Calculations on substitutional C at the O site with added H near the interface between amorphous Al$_{2}$O$_{3}$ and bixbyite In$_{2}$O$_{3}$(001) (6.2 Å past interface 1 into the bixbyite In$_{2}$O$_{3}$) with HSE (remark: one site in one model; includes a wider rearrangement of the stack; not checked against measurements) yield a binding energy (positive if bound) relative to interstitial H 7.3 Å into the bixbyite In2O3 (Fermi level at the CBM of bixbyite In2O3) of 0.72 eV.